Simulation summary

compound; symmetry; method; result
cubic AlTb3Br3; Pm-3m; r2SCAN+rVV10; ΔHf -1.37 eV per atom
rhombohedral ordered Sr0.25Ca0.75HfO3; R3c; HSE06; computed band gap Eg 6.23 eV
AlGdO3 perovskite; -; HSE06, on the structure from r2SCAN; high-frequency dielectric constant 3.93
MnAs3; Im-3; r2SCAN; computed band gap Eg 0.00 eV